Simulation summary

a-InZnO (In:Zn = 2:1), Zn atom (bonded to 4 O; 3.98 Å from the defect) at an O vacancy (charge +2; the missing O was bonded to 3 In and 1 Zn; nearest metals In at 2.1 Å, In at 2.2 Å, Zn at 2.3 Å, In at 2.7 Å and Zn at 3.2 Å); DFT-r2SCAN (remark: not checked against measurements; a learned potential made the glass; includes a lasting rearrangement of the glass; without the cell's charged background, about 0.2 eV higher per unit of positive charge; with the core hole its sign may differ); initial-state chemical shift of the Zn 1s binding energy from its mean in the defect-free film -0.01 eV; Zn 1s binding energy shift in the initial-state approximation, relative to the same atom without the defect 0.08 eV